We ran HSE06 on a Rh_Al center in alpha-aluminum oxide in No. 167 (net spin 2 μB at charge -2 and 1 μB at charge -3) (remark: one charge is never the lowest (negative U)) and found that its (2−/3−) thermodynamic transition level above the valence band edge is 7.95 eV and its (2−/3−) thermodynamic transition level below the conduction band edge is 0.17 eV.
We ran HSE06 on r²SCAN geometries on Sb-substituted Si3Ge (P-4m2, 6.25% of Ge atoms replaced, dopant density 7.5×10²⁰ cm⁻³) (ordered alloy, periodic array of neutral dopants, at the undoped r2SCAN lattice, no spin-orbit coupling) (remark: not checked against measurements) and found that its number of free electrons donated by each dopant atom is 1 and its calculated undoped host band gap is 0.908 eV.